DFT results

4H-silicon carbide [P6_3mc, no. 186], Ag_C center, 4H, hexagonal carbon site, +3 charge state, defect density 1e20 cm⁻³, electron-phonon scattering neglected, isotropic average | HSE06 (partly with r2SCAN force constants) + T-matrix and Boltzmann transport (remark: the same calculation in r2SCAN missed its lab check on dopants that give free carriers; the defect's scattering is probably a little low; from a small supercell, whose images affect the defect strongly) | lattice thermal conductivity at 300 K (free paths limited by boundaries to 20 nm) 24.7 W/(m K) | lattice thermal conductivity at 300 K (free paths limited by boundaries to 100 nm) 53.6 W/(m K) | lattice thermal conductivity at 300 K (free paths limited by boundaries to 1000 nm) 98.5 W/(m K)